First-principles data

| Compound | Space group | Case | Method | Result |
|---|---|---|---|---|
| La6CrGe2S14 | P1 | calculated at 300 K | r2SCAN meta-GGA | phonon frequency below which 50% of the heat is carried for a grain size of 100 nm 39 1/cm; phonon frequency below which 90% of the heat is carried for a grain size of 100 nm 90 1/cm |
| Ag3SbSe2S2 | C2 | holes | HSE06 + SOC | 600 K Seebeck coefficient when doped to 1e+18 carriers per cubic centimeter 589 uV/K; 600 K Seebeck coefficient when doped to 1e+19 carriers per cubic centimeter 394 uV/K; 600 K Seebeck coefficient when doped to 1e+20 carriers per cubic centimeter 225 uV/K; 600 K Seebeck coefficient when doped to 1e+21 carriers per cubic centimeter 119 uV/K |